| formula | case | method | remark | energy of the segregated solute minus that of the solute at an interstitial site in bulk NiAl [eV] |
|---|---|---|---|---|
| Σ3 (111)[1-10] symmetric tilt grain boundary in CsCl-type NiAl with interstitial C | most stable interstitial site, one solute atom per 0.57 nm² | r²SCAN | not checked against measurements | -1.32 |